In<sub>4</sub>ZnP<sub>4</sub>S (#160) by r²SCAN+rVV10 → mean vibrational wavenumber of the Zn sublattice 122 1/cm, mean vibrational wavenumber of the In sublattice 124 1/cm, mean vibrational wavenumber of the P sublattice 301 1/cm, mean vibrational wavenumber of the S sublattice 227 1/cm
Al<sub>4</sub>NiZnO<sub>8</sub> (#160) by r²SCAN+U → mean vibrational wavenumber of the Zn sublattice 205 1/cm, mean vibrational wavenumber of the Ni sublattice 224 1/cm, mean vibrational wavenumber of the Al sublattice 429 1/cm, mean vibrational wavenumber of the O sublattice 518 1/cm